| compound | symmetry | functional | result |
|---|---|---|---|
| cubic Mg3Ni2Zn | Fd-3m | DFT (r2SCAN) | mean Bader basin volume (Mg) 7.6 Å³; mean Bader basin volume (Ni) 27.0 Å³; mean Bader basin volume (Zn) 16.1 Å³ |
| monoclinic Ba6PS2At3 | C2/m | r²SCAN+rVV10 | mean Bader basin volume (Ba) 30.3 Å³; mean Bader basin volume (P) 43.1 Å³; mean Bader basin volume (S) 37.5 Å³; mean Bader basin volume (At) 55.0 Å³ |
| ScHf2Zn3 | P4/mmm | DFT (r2SCAN) | mean Bader basin volume (Sc) 12.0 Å³; mean Bader basin volume (Hf) 17.0 Å³; mean Bader basin volume (Zn) 20.4 Å³ |
| orthorhombic BaSrGe3 | Cmcm | DFT (r2SCAN) | mean Bader basin volume (Ba) 28.4 Å³; mean Bader basin volume (Sr) 21.6 Å³; mean Bader basin volume (Ge) 31.2 Å³ |